Within LDA, Hf2Ge2SeS in P4mm is found to have a computed E_g of 0.00 eV. Within HSE06, Li2Zn in Cmcm is found to have a computed E_g of 0.00 eV. wurtzite InN in P63mc (-1.5% biaxial strain in the (10-10) plane) was studied in r2SCAN (remark: doubtful: the gap is so narrow that the bands may be crossed or inverted), where its computed E_g equals 0.09 eV. Experiment gives unstrained InN (P63mc) a band gap of 0.7 eV (300 K, direct). Within HSE06, Mg3Pd6Ag2Au in C2/m, no. 12 is found to have a computed E_g of 0.00 eV. Cu5Ge in C2/m, no. 12 was studied in BLYP, where its computed E_g equals 0.00 eV. Within HSE06+D3, TlCl2Br in Cm, no. 8 is found to have a computed E_g of 2.99 eV. Within HSE06, Li2CdSnTe3Se in Cm, no. 8 is found to have a computed E_g of 1.58 eV. Within r2SCAN+rVV10, calcium pyroniobate (Ca2Nb2O7) in Cmc21, no. 36 is found to have a computed E_g of 3.44 eV. Experimentally, Ca2Nb2O7 (phase not stated) has a band gap of 4.3 eV (powder).